| Compound | Symmetry | Case | Method | Remark | Result |
|---|---|---|---|---|---|
| NbCo | R-3m | - | DFT (PBEsol) | - | DOS within ~0.2 eV of EF 1.387 states/eV per atom; average Fermi velocity 3.551 10⁵ m/s; near-EF spin polarization -22.03 %; highest spin moment of any atom 0.783 μ_B; relative total energy (Pmma phase taken as zero) 355.8 meV/atom |
| Co2PtIr2Al3 | Pmm2 | - | DFT (r2SCAN) | - | DOS within ~0.2 eV of EF 0.435 states/eV per atom; near-EF spin polarization 1.34 %; highest spin moment of any atom 1.428 μ_B |
| orthorhombic HfZr2PtAu2Al3 | Amm2 | - | DFT (r2SCAN) | - | DOS within ~0.2 eV of EF 0.335 states/eV per atom |
| NbAl5 | R32 | - | DFT (r2SCAN) | - | DOS within ~0.2 eV of EF 0.226 states/eV per atom |
| orthorhombic Pd2Fe3Co2 | Imm2 | - | HLE17 | - | DOS within ~0.2 eV of EF 0.754 states/eV per atom; near-EF spin polarization -71.10 %; highest spin moment of any atom 2.975 μ_B |
| monoclinic Ti3Al7 | C2/m | -3.6% (001) biaxial strain | DFT (PBEsol) | - | DOS within ~0.2 eV of EF 0.466 states/eV per atom; strain energy per atom 34.56 meV/atom; mean in-plane normal stress in the tension-positive convention -9.958 GPa |
| orthorhombic SrAuSi2 | Cmcm | - | hybrid DFT (HSE06) | - | DOS within ~0.2 eV of EF 0.297 states/eV per atom |
| NbMnGa | I4mm | - | hybrid DFT (HSE06) | - | DOS within ~0.2 eV of EF 0.463 states/eV per atom; near-EF spin polarization -9.27 %; highest spin moment of any atom 3.203 μ_B |
| tetragonal Mg4Sc5Ni | P4/mmm | +2% axial strain in the [001] direction | hybrid DFT (HSE06) | - | DOS within ~0.2 eV of EF 0.586 states/eV per atom; strain energy per atom 1.321 meV/atom; axial stress under uniaxial loading (tensile positive) 0.864 GPa |
| hexagonal ZrNiGa | P-62m | - | DFT (PBEsol) | - | DOS within ~0.2 eV of EF 0.424 states/eV per atom |
| tetragonal AgInGa5 | P4/mmm | +2.4% (110) biaxial strain | hybrid DFT (HSE06) | - | DOS within ~0.2 eV of EF 0.262 states/eV per atom; mean in-plane normal stress in the tension-positive convention 1.483 GPa |
| monoclinic SrNiCuAu | Pm | +1% (100) biaxial strain | HLE17 | - | DOS within ~0.2 eV of EF 0.420 states/eV per atom |
| AgTi7 | Fm-3m | - | rMS-RPBEl | doubtful: the average over energy may be far from the value at the Fermi level itself, and can even change the other way | DOS within ~0.2 eV of EF 1.840 states/eV per atom |
| tetragonal In8Al | I4/mmm | - | DFT (r2SCAN) | doubtful | DOS within ~0.2 eV of EF 0.473 states/eV per atom |
| tetragonal Zr2FeIr | P4/mmm | - | MN15-L | - | DOS within ~0.2 eV of EF 0.678 states/eV per atom; average Fermi velocity 4.508 10⁵ m/s; near-EF spin polarization -22.65 %; highest spin moment of any atom 2.711 μ_B |
| orthorhombic Ti5Ta | Amm2 | - | vdW-DF-C09 | - | DOS within ~0.2 eV of EF 1.399 states/eV per atom |
| tetragonal Ti2CrIr2CuGa2 | P-4m2 | +0.5% axial strain in the [100] direction | DFT (r2SCAN) | - | DOS within ~0.2 eV of EF 0.418 states/eV per atom; near-EF spin polarization -25.42 %; highest spin moment of any atom 2.040 μ_B |
| cubic TaPt3 | Fm-3m | - | DFT (r2SCAN) | - | DOS within ~0.2 eV of EF 0.740 states/eV per atom; average Fermi velocity 4.795 10⁵ m/s |
| BaMg2AgSi | I4mm | +2% biaxial strain in the (001) plane | DFT (r2SCAN) | doubtful: the average over energy may be far from the value at the Fermi level itself, and can even change the other way | DOS within ~0.2 eV of EF 0.423 states/eV per atom |
| tetragonal CaTiRhP2 | I-4m2 | at the lattice parameters of CaMnRhP2 | DFT (PBEsol) | - | DOS within ~0.2 eV of EF 0.895 states/eV per atom |
| tetragonal BaMg2Au2 | I4/mmm | +1.5% axial strain in the [001] direction | SCAN | - | DOS within ~0.2 eV of EF 0.424 states/eV per atom; strain energy per atom 0.648 meV/atom; axial stress under uniaxial loading (tensile positive) 0.616 GPa |
| tetragonal HfCoGe2 | P4/nmm | - | vdW-DF2 | - | DOS within ~0.2 eV of EF 0.599 states/eV per atom |
| tetragonal CeNi2P2 | I4/mmm | - | r²SCAN-L | doubtful: the average over energy may be far from the value at the Fermi level itself, and can even change the other way | DOS within ~0.2 eV of EF 1.159 states/eV per atom |
| NbIrCo2 | Amm2 | -1% uniaxial strain along [010] | DFT (r2SCAN) | - | DOS within ~0.2 eV of EF 0.743 states/eV per atom; strain energy per atom 1.663 meV/atom; axial stress under uniaxial loading (tensile positive) -4.043 GPa |
| rhombohedral SrMgNi4Sn2 | R-3m | - | OFR2 | - | DOS within ~0.2 eV of EF 0.609 states/eV per atom |
| orthorhombic FeCoB2 | Amm2 | - | r²SCAN+rVV10 | doubtful | DOS within ~0.2 eV of EF 0.423 states/eV per atom; average Fermi velocity 2.201 10⁵ m/s; near-EF spin polarization 27.19 %; highest spin moment of any atom 1.311 μ_B |
| orthorhombic vanadium dioxide (VO2) | Fmm2 | at the lattice parameters of TaO2 | rVV10 | - | DOS within ~0.2 eV of EF 0.464 states/eV per atom; average Fermi velocity 1.659 10⁵ m/s; near-EF spin polarization -40.10 %; highest spin moment of any atom 0.728 μ_B |
| CrPt2 | Immm | on the lattice of NbPt2 | DFT (PBEsol) | - | DOS within ~0.2 eV of EF 1.369 states/eV per atom; average Fermi velocity 3.040 10⁵ m/s; near-EF spin polarization 49.81 %; highest spin moment of any atom 2.185 μ_B |
| orthorhombic Co2NiCuAl4 | Pmm2 | - | DFT (PBEsol) | - | DOS within ~0.2 eV of EF 0.391 states/eV per atom; Voigt–Reuss–Hill shear modulus 91.67 GPa; VRH-averaged elastic modulus E 233.6 GPa; ν_VRH 0.274; longitudinal sound speed in the polycrystalline material 6.921 km/s; vt (polycrystal) 3.861 km/s |
| Cd2InVAs4 | I-4 | +1.5% biaxial strain in the (001) plane | DFT (r2SCAN) | - | DOS within ~0.2 eV of EF 0.083 states/eV per atom; strain energy per atom 2.184 meV/atom; mean in-plane normal stress in the tension-positive convention 0.882 GPa |
| rhombohedral TiV3C3 | R3m | -1.5% (0001) biaxial strain | r²SCAN+rVV10 | - | DOS within ~0.2 eV of EF 0.654 states/eV per atom |
| SiMnSe4 | C2/m | -0.5% biaxial strain in the (100) plane | rVV10 | - | DOS within ~0.2 eV of EF 0.247 states/eV per atom; near-EF spin polarization -6.49 %; highest spin moment of any atom 2.838 μ_B; strain energy per atom 0.400 meV/atom; mean in-plane normal stress in the tension-positive convention -0.557 GPa |